{"compound": "Fe2RuCo3Ni6", "space_group": "Cm", "method": "GGA-PBEsol", "average distance from Fe to its 12 nearest neighbors [Å]": 2.481, "average distance from Ru to its 12 nearest neighbors [Å]": 2.487}